{"compound": "amorphous form of Ga₂O₃", "system": "O atom (bonded to 3 Ga; 3.37 Å from the defect) at an O vacancy (charge +2; the missing O was bonded to 3 Ga; nearest metals Ga at 2.4 Å, Ga at 2.5 Å, Ga at 2.6 Å, Ga at 3.5 Å and Ga at 3.5 Å)", "method": "DFT-r2SCAN", "remark": "such values missed their lab check; a learned potential made the glass; includes a lasting rearrangement of the glass", "quadrupole coupling C_Q of ¹⁷O [MHz]": -6.05, "field-gradient asymmetry η": 0.62}